First-principles data

## β-Si3N4(0001) with 6.0 NH2 and 6.0 NH per nm², etch step (*N)2(*NH)Si(NH2) + HCl(g) → (*N)2(*NH)SiCl + NH3(g) (HCl replacing NH2), 1.50 nm² cell
r²SCAN+rVV10 results
change in zero-point energy from the separated reactants to the separated products: 0.06 eV

## SiH2I2* → SiHI2* + H* on NiSi(111) (Ni/Si-terminated) with 1.3 nm⁻² of preadsorbed N,N'-diisopropylacetamidinate, 1.54 nm² cell, iPr-amd: N,N'-diisopropylacetamidinate
harmonic transition-state theory on r²SCAN+rVV10//rev-vdW-DF2 results
remark: the same calculation in rev-vdW-DF2 missed its lab check on clean surfaces' barriers
log₁₀(k_−1/s⁻¹), reverse step, per site with θ = 1 for each reacting adsorbate, T = 300 °C: 0.5

## SiOC(CH3)(CHC(CH3)(O)) adsorbed on Sc/Si-terminated ScSi(010) (axes c < a < b)
rev-vdW-DF2 results
shortest O–Sc bond length between adsorbate and surface: 2.01 angstrom
shortest C–Sc bond length between adsorbate and surface: 2.46 angstrom
shortest Si-Si bond length at the adsorbate/surface interface: 2.39 angstrom
shortest Si–Sc bond length between adsorbate and surface: 2.75 angstrom
longest intra-adsorbate C-C bond length: 1.52 angstrom
longest intra-adsorbate C-O bond length: 1.43 angstrom

## ZrSi2 [Cmcm], Nb migration by the vacancy mechanism, on Zr's site, paired with a vacancy of Zr, axes c < a < b, rich limits set by the pure elements or spontaneous vacancies, ignoring other compounds
optB86b-vdW on r²SCAN geometries results
remark: the same calculation in r2SCAN missed its lab check; diffusion in real samples may be far faster
activation energy of diffusion with equilibrium vacancies, Zr-rich: 8.53 eV
activation energy of diffusion with equilibrium vacancies, Si-rich: 6.52 eV